DFT results

| Formula | Space group | System | Method | Remark | Result | experiment |
|---|---|---|---|---|---|---|
| CdI2-type hafnium ditelluride | - | substitutional tantalum impurity at the hafnium site (TaHf), 1 out of 9 | HSE06+D3(BJ) | - | ΔE_sub 2.05 eV | - |
| SnLa5Ge2 | Fmmm | - | DFT-HSE06 | - | average DOS within approximately ±0.4 eV of the Fermi level 0.922 states/eV per atom | - |
| Al3GaN2P2(11-20) surface | P3m1 | slab thickness = 8.7 Å | DFT-PBEsol | - | calculated minimum direct band gap 0.965 eV | - |
| Mg3Ag2Ga9 | Immm | - | DFT-PBEsol | - | average DOS within approximately ±0.4 eV of the Fermi level 0.291 states/eV per atom | - |
| OsKOCl4 | C2/m | 2D sheet, number of layers: 2 | vdW-DF2 | - | calculated band-gap energy 0.00 eV | - |
| La2CaSbN | P4/mmm | neutral missing nitrogen atom (VN), simulation box of 40 atoms | DFT-r2SCAN | - | average DOS within approximately ±0.4 eV of the Fermi level 0.699 states/eV per atom | - |
| SnGaZnSb3(010) surface | Imm2 | slab thickness = 8.9 Å | HSE12+SOC | - | calculated band-gap energy 0.61 eV | - |
| Sr2Ag2ZrSe3S2 | C2/m | - | DFT-HSE06 | - | enthalpy of mixing ΔH_mix from the C2/m end members Sr2Ag2ZrS5 and Sr2Ag2ZrSe5 6.517 meV atom⁻¹ | - |
| Mg4Cd4S2AsTe5 | C2 | far pair | DFT-r2SCAN | - | total spin moment ms of the cell 2 μ_B; max. atomic spin moment ms 0.437 μ_B; pair interaction energy (negative = attractive) -0.013 eV | - |
| Ag3GeS4 | I-42m | substitutional chlorine impurity at the sulfur site (ClS), 1 out of 16 | r2SCAN+D3(BJ)+SOC | - | average DOS within approximately ±0.4 eV of the Fermi level 0.481 states/eV per atom | - |
| NbZnF6(11-20) surface | P312 | slab thickness = 10.0 Å | DFT-HSE06 | - | calculated band-gap energy 0.00 eV | - |
| TaLaN2O | Pbcm | - | DFT-HSE06 | - | calculated largest energy gap near the Fermi level 2.272 eV; calculated electronic gap between occupied and empty levels 2.272 eV | TaLaN2O (perovskite): optical gap = 2.0 eV (powder, from absorption onset wavelength, diffuse reflectance) |
| Cu2O3 (copper(III) oxide) | Fdd2 | (110) surface, slab thickness = 3.7 Å | mBEEF | - | EA 6.64 eV | - |
| SrWO4 (strontium tungstate) | C2/c | - | RS-DDH | - | calculated largest energy gap near the Fermi level 6.865 eV; calculated electronic gap between occupied and empty levels 6.865 eV | - |
| HfZr2PtAu2Al3 | Amm2 | Ni substituting for Au, 1 in 8 | DFT-PBEsol | - | ΔE_sub 0.26 eV | - |
| Al4Ni3Rh | P4/mmm | substitutional platinum impurity at the rhodium site (PtRh), 1 out of 4 | DFT-r2SCAN | - | ΔE_sub 0.31 eV | - |
| orthorhombic CsMnO4 | Pnma | (001) surface, 11.9 Å film | SG4 | - | valence band maximum below the vacuum level 7.04 eV | - |
| V9W | P21/m | (010) surface, 8.4 Å film | r2SCAN+SOC | - | E_vac − EF 4.88 eV | - |
| Al3Co(0001) surface | P6_3/mmc | slab thickness = 15.0 Å | DFT-r2SCAN | - | mean nearest-neighbour distance 2.421 Å; geometric slab thickness excluding atomic radii 13.69 Å; smallest interatomic separation 2.376 Å | - |
| Cs2Hg3Ge2S8 | P-1 | - | TM | - | calculated minimum direct band gap 2.078 eV | - |
| YLaBC2(100) surface | I4mm | slab thickness = 9.4 Å | HSE12 | doubtful: the cell's symmetry or starting geometry may have kept it from a lower structure | E_vac − EF 3.80 eV | - |
| MgLaAg | P31m | Pt substituting for Ag (next to 3 La and 6 Mg), 1 in 9 | SG4 | - | ΔE_sub -1.51 eV | - |
| Mo3Te4 | R-3 | P substituting for Te (3-fold site), 1 in 16 | DFT-HSE06 | - | calculated electronic gap between occupied and empty levels 0.000 eV | - |
| WNb2S6 | C2/m | 2D sheet, number of layers: 2 | r2SCAN+D3(BJ) | doubtful | average DOS within approximately ±0.2 eV of the Fermi level 0.319 states/eV per atom | - |